clean (100)-oriented TiN surface, tricarbonyl(trimethylenemethane)ruthenium adsorbed, A = 1.16 nm² per cell / RPBE//r²SCAN+rVV10 (remark: not checked against measurements) / molecular adsorption energy (negative if bound) 0.62 eV
AlMe2Cl adsorbed on α-cristobalite SiO2(101) with 4.9 NH2 per nm², coverage 0.61 per nm², intact / HSE06-D3//r²SCAN+rVV10 (remark: not checked against measurements; the surface is metastable, as it has a lower form) / adsorption energy (against half a free [AlMe2Cl]2 molecule) -1.15 eV
reaction cyclo[C(CH3)(O)CHCHCHCHCH]* → PhMe* + O* on Mo(110) / harmonic transition-state theory on RPBE//rev-vdW-DF2 / log10 of the forward rate constant in s⁻¹ (200 °C) 11.2 / log10 of the forward rate constant in s⁻¹ (300 °C) 11.6 / log10 of the forward rate constant in s⁻¹ (400 °C) 11.8 / log10 of the backward rate constant in s⁻¹ (300 °C, per site at unit coverages) -5.1
amorphous In-Ga oxide (In:Ga = 1:2), In atom (bonded to 6 O at 2.01 to 2.55 Å), defect-free, quenched sample 1 / DFT-r2SCAN (remark: such values missed their lab check, which had only other elements; a learned potential made the glass) / quadrupole coupling C_Q of ¹¹⁵In -238 MHz / field-gradient asymmetry η 0.86
H-passivated Si(100)-2×1 surface with H–Si–Si–H dimers, ordered monolayer of the alkene C8H7F9 (Si-H* + R-CH=CH2 → Si-CH2CH2R*, R = 1H,1H,2H,2H-perfluorohexyl), 2-molecule cell, 2.26 molecules/nm² / BEEF-vdW on rev-vdW-DF2 geometries (remark: not checked against measurements) / reaction energy per molecule (from the uncoated surface and the gas, negative if favourable) -1.74 eV
clean Si0.5Ge0.5(001)-2×1, gain peak (mostly the Si-H stretch of SiH bonded to Ge and two Si) in the infrared difference spectrum (after less before, reacting groups only, field normal to the surface, 20 cm-1 line width) of the step AsH3(g) → AsH2* + H* (at the two atoms of one dimer (bare Si and bare Si)), in-plane cell area of 2.5 nm² / r²SCAN+rVV10 (remark: the product may have lower forms) / harmonic wavenumber 2159 cm-1
the reaction Co(CH3CH(CH3)NCHCHNC(CH3)CH3)* → Co* + CH3CH(CH3)NCHCHNC(CH3)CH3* on Al/Co-terminated CoAl(110) / r²SCAN+rVV10//rev-vdW-DF2 (remark: this method puts whole depositions too far uphill; the energy of spin polarization is rev-vdW-DF2's; the program warned about an electronic state; the slab's lower magnetic state isn't used) / reaction energy (each species adsorbed separately) -0.03 eV
Y-doped polar orthorhombic Hf0.5Zr0.5O2 (Pca2₁) with Y on 12.5% of cation sites and charge-compensating vacancies on 3.12% of O sites, (001) film, -2% biaxial strain, Hf14Zr14Y4O62 SQS cell, single domain, axis 1 = long axis, axis 3 ∥ P (fluorite reference) / r²SCAN+rVV10 (remark: not checked against measurements) / elastic constant C44 75 GPa / elastic constant C55 73 GPa / elastic constant C66 109 GPa
reaction of adsorbed cyclo[C(CH2CH3)(O)CHCHCHCH] with adsorbed O to adsorbed cyclo[C(CH2CH3)(O)CCHCHCH] and OH on Ru(10-15) / optB88-vdW//rev-vdW-DF2 (remark: the same calculation in rev-vdW-DF2 missed its lab check) / activation barrier from the separately adsorbed reactants 1.67 eV
nickel monoaluminide (Pm-3m), magnesium diffusion via vacancies, on the Al sublattice, in a pair with one Al vacancy / RPBE on r²SCAN geometries (remark: the same calculation in r2SCAN missed its lab check; an upper bound) / activation energy of diffusion at a fixed vacancy concentration 1.69 eV
the gas-phase reaction SiPh(OMe)3 + HF → SiPhF(OMe)2 + MeOH / ωB97M(2)//PBE0-D3(BJ) (remark: not checked against measurements; the barrier from the reactants' complex may be much higher) / activation enthalpy at 298 K (one step, from separated reactants) 50.4 kJ/mol
gas-phase dissociative ionization e⁻ + SiMe3Br → SiMe2Br + CH3⁺ + 2 e⁻ / ωB97M-V//ωB97X-D3(BJ) (remark: not checked against measurements) / thermochemical threshold energy at 0 K 13.74 eV
initially clean α-Al2O3(0001) surface with 10.2 O atoms per nm² each replaced by 2 F, reaction O(surface) + F2(g) → 2 F(surface) + 1/2 O2(g), surface area of 1.37 nm² per cell / HSE06//r²SCAN+rVV10 (remark: not checked against measurements; a rebuilt layer, which a real surface needn't reach) / mean reaction energy (from zero up to this coverage) -5.10 eV
Br2/Ir(111), clean surface, coverage 0.98 per nm², reacted: split into 2 × Br (on Ir), 1 Br-Br bond opened / rev-vdW-DF2 (remark: the same calculation in r2SCAN+rVV10 missed its lab check) / reactive adsorption energy from the gas (negative if exothermic) -3.47 eV
amorphous indium gallium zinc oxide with an atomic ratio of In:Ga:Zn = 4:2:3, H atom (of a hydroxyl; nearest O at 0.971 and 2.50 Å; its O has Zn at 1.94 Å (which has 4 O), In at 2.15 Å (5 O)) at an O vacancy holding two H (charge +2; as one H on metal and a hydroxyl; the missing O was bonded to 1 In, 1 Ga and 2 Zn; nearest metals Ga at 1.8 Å, Zn at 2.1 Å, In at 2.5 Å, Zn at 2.9 Å and Zn at 3.5 Å) / DFT-r2SCAN (remark: such values missed their lab check, which had only other elements; a learned potential made the glass) / quadrupole coupling C_Q of ²H 0.290 MHz / field-gradient asymmetry η 0.04
baddeleyite-type hafnium oxide, substitutional iridium impurity at the hafnium site, N↑ − N↓ equivalent to 0 μB at q = -1 and 1 μB at q = -2 / DD-r²SCAN (remark: a lower electronic state was found; one charge is never the lowest (negative U); one vibration describes it poorly; such values missed their lab check) / Huang Rhys factor (charge -1, from the geometry of charge -2) 120 / effective phonon energy (charge -1, along the -1/-2 configuration coordinate) 26 meV / Huang Rhys factor (charge -2, from the geometry of charge -1) 91 / effective phonon energy (charge -2, along the -1/-2 configuration coordinate) 16 meV